Calculations on Cl substituting for Al at the coincidence interface of NiAl(110) with N-terminated wurtzite AlN(000-1) (one solute atom per 0.93 nm², matched at 8:11 surface cells, rotated by 12.4°, AlN strained by 3.7% and -2.7%) with RPBE (remark: not checked against measurements; an idealized interface, with no sites tried inside the AlN; the solute relaxes over 1 Å off that site) yield a segregation energy at the most stable site, relative to a substitutional site in bulk NiAl (negative = favorable segregation) of -2.90 eV.

Calculations on substitutional Cu (for Al) at the NiAl(110)‖BLG coincidence interface (most compressed Al site substituted, 1 solute/1.04 nm², supercell of 9:20 surface cells, relative rotation 30°, strain in graphene 0.8% and -1.2%) with r2SCAN+rVV10 (remark: not checked against measurements; an idealized interface, with no sites tried inside the graphene) yield a segregation energy relative to a substitutional site in bulk NiAl (negative = favorable segregation) of 0.15 eV.